Calculated properties

We ran DFT-PBE on InYB2N4 (Pmm2) and found that its cell volume per atom is 11.4 Å3/atom. When Ag2 Sn2 Sr1 (I4/mmm) is calculated with DFT-PBEsol, the formation energy from the elements is -0.40 eV/atom. We ran DFT-r2SCAN on Ba2 La1 O6 Sb1 (R-3) and found that its lowest q = 0 optical phonon frequency ν_opt (minus sign if imaginary) is 34.98 cm^-1. We ran DFT-PBE on GeSi3O8 (Immm) (+4.5% shear strain between [010] and [001]) and found that its average distance from each atom to its closest neighbor is 1.795 Å, its smallest first-neighbour distance of silicon is 1.778 Å and its distance from silicon to the furthest atom in its first coordination sphere is 1.900 Å.